First-principles data

AlLiNbRh [F4̄3m] by r2SCAN meta-GGA → ΔHf -0.61 eV per atom
Cl₃CsHg [P3₂21] by r2SCAN+rVV10 → net magnetization 0.00 μB per atom
LaIr [Pnma] by r2SCAN meta-GGA → ΔHf -0.72 eV per atom
Al₂CaP₂ [P6₃/mmc] by r2SCAN+rVV10 → D_calc 2.45 g/cm^3, E_compound − E_competing phases 25 meV/atom, cohesion energy 4.26 eV per atom
HNTi₂ [P3m1] by r2SCAN meta-GGA → ΔHf -1.31 eV per atom
Bi₂Rb₂SrZn [I4̄m2] by HSE06 hybrid DFT → computed minimum direct band gap 0.37 eV, D_calc 4.55 g/cm^3
Al₂NiZn [P4/mmm] by r2SCAN meta-GGA → D_calc 5.47 g/cm^3, cohesion energy 3.59 eV per atom, electronic DOS g(EF) 0.42 per eV per atom
Cu₃PdZn₄ [Im3̄m] by r2SCAN meta-GGA → B0 141 GPa, shear modulus of elasticity 36 GPa, E 99 GPa
Li₈O₆Zr [R3̄] by HSE06 hybrid DFT → computed minimum direct band gap 6.89 eV
InNa₇S₃ [P4/nmm] by r2SCAN+rVV10 → D_calc 2.41 g/cm^3, E_compound − E_competing phases 28 meV/atom, cohesion energy 2.86 eV per atom, electronic DOS g(EF) 0.08 per eV per atom
BaCs₃HTe₂ [I4mm] by r2SCAN meta-GGA → ΔHf -1.17 eV per atom
Li3Sn2Cl7 [P1] by r2SCAN+rVV10 → average volume per atom 21.6 Å^3/atom
HfLiRbTe₃ [P2₁/m] by r2SCAN meta-GGA (remark: without LO-TO splitting) → maximum zone-center phonon frequency (no LO-TO splitting) 361 cm⁻¹
NbMo2ReTe8 [Pmm2] by r2SCAN, averaged at 300 K → average hole effective mass 2.02 m_e
Ga₃V [I4/mmm] by isotropic Eliashberg theory in PBEsol → isotropic Eliashberg Tc 0.0 K
AuCa [Pm3̄m] by r2SCAN meta-GGA → width of the energy window where the principal components of Re ε differ in sign 0.00 eV, C* value in CIELAB colour space 21, CIELAB lightness 70, a* (CIE 1976 L*a*b*) 20, b* component in CIE L*a*b* color space -8, lowest of the three principal plasma energies 6.98 eV